Calculated properties

formula, space group, theory, remark, "E_mix (ref. La3AgO6 and La3AuO6, both P2/m) [meV/atom]"
La6AgAuO12, C2/m, HSE12, doubtful: it includes the strain energy of another functional's geometry, -0.137